Computed values

## hydroxylated m-HfO2(-111) (2.3 terminal + 2.3 bridging OH nm⁻²) after 4.6 nm⁻² OH → F exchanges, one impact of a neutral 25 eV Ar atom, incident along the normal, aimed at a point 0.1 Å from the highest Hf atom, on a line that passes 1.88 Å from F 0.6 Å above the top and 0.10 Å from Hf 0.4 Å below the top, slab at 0 K, depths below the host's highest atom, negative above it
r²SCAN molecular dynamics results
remark: one trajectory, not a mean
depth of the projectile (at 1.2 fs): -4.02 Å
depth of the projectile (at 7.1 fs): -3.37 Å
depth of the projectile (at 13 fs): -2.72 Å
depth of the projectile (at 18.9 fs): -2.07 Å
depth of the projectile (at 24.9 fs): -1.46 Å
depth of the projectile (at 30 fs): -1.13 Å

## Si(100)-(2×1), with one H on each dimer atom, after 6.8 exchanges per nm² of H for Cl, one impact of a neutral 25 eV Ar atom, incident along the normal, on a line that passes 1.95 Å from Cl 1.9 Å above the top and 1.23 Å from Si 2.5 Å below the top, slab at 0 K, depths below the host's highest atom, negative above it
r²SCAN molecular dynamics results
remark: one trajectory, not a mean
depth of the projectile (at 39.2 fs): -1.20 Å
depth of the projectile (at 45.9 fs): -0.57 Å
depth of the projectile (at 66.5 fs): 1.03 Å
depth of the projectile (at 118.3 fs): 1.43 Å
depth of the projectile (at 328.3 fs): 0.51 Å
depth of the projectile (at 487.3 fs): -1.73 Å

## bare α-Al2O3(0001), one impact of a neutral 25 eV Ar atom, incident along the normal, aimed at a point 0.1 Å from the highest Al atom, on a line that passes 0.10 Å from Al at the top and 1.61 Å from O 0.1 Å below the top, slab at 0 K, depths below the host's highest atom, negative above it
r²SCAN molecular dynamics results
remark: one trajectory, not a mean
depth of the projectile (at 87.6 fs): -2.20 Å
depth of the projectile (at 108.6 fs): -2.82 Å
depth of the projectile (at 129.6 fs): -3.45 Å
depth of the projectile (at 150.6 fs): -4.07 Å
depth of the projectile (at 171.6 fs): -4.69 Å

## bare amorphous InGaZnO4, one impact of a neutral 15 eV Ar atom, incident along the normal, aimed at a point 0.1 Å from the highest In atom, on a line that passes 1.69 Å from O at the top and 0.10 Å from In 1.2 Å below the top, slab at 0 K, depths below the host's highest atom, negative above it
r²SCAN molecular dynamics results
remark: one trajectory, not a mean; a learned potential made the glass
depth of the projectile (at 1.3 fs): -2.94 Å
depth of the projectile (at 8.9 fs): -2.29 Å
depth of the projectile (at 16.6 fs): -1.64 Å
depth of the projectile (at 24.6 fs): -1.00 Å
depth of the projectile (at 34.4 fs): -0.47 Å
depth of the projectile (at 38.1 fs): -0.44 Å